As3K3Na3OTc in P6_3mc / r2SCAN / magnetic moment 0.2 μ_B/atom
ClPZr in P6_3mc / PBE / magnetic moment 0.0 μ_B/atom
Os3SiV2 in I4/mmm / r2SCAN / magnetic moment 0.0 μ_B/atom
K2Se3 in Cmc2_1 / r²SCAN+rVV10 / magnetic moment 0.0 μ_B/atom
La2Si2Te in R-3m / r2SCAN / magnetic moment 0.0 μ_B/atom
I6PbPt2 in P-1 / r²SCAN+rVV10 / magnetic moment 0.0 μ_B/atom
CrIr2Pt in P3_121 / r2SCAN / magnetic moment 0.5 μ_B/atom
Fe6Mn2O11 in P1 / r²SCAN+rVV10 / magnetic moment 0.0 μ_B/atom
SnP7 in R-3 / r2SCAN / magnetic moment 0.0 μ_B/atom
AgInSeTe in I2_12_12_1 / r2SCAN / magnetic moment 0.0 μ_B/atom
CsPdF3 in Pm-3m / HSE06 / magnetic moment 0.0 μ_B/atom
C2TaTi in R-3m / r²SCAN+rVV10 / magnetic moment 0.0 μ_B/atom
CoFeGaTi in F-43m / r2SCAN / magnetic moment 0.0 μ_B/atom
Zr2Br3Cl in P21/m / r²SCAN+rVV10 / magnetic moment 0.0 μ_B/atom
Ag5CuO8Pt2 in P2/m / r2SCAN / magnetic moment 0.0 μ_B/atom
CsZn2AlS4 in Ima2 / PBE / magnetic moment 0.0 μ_B/atom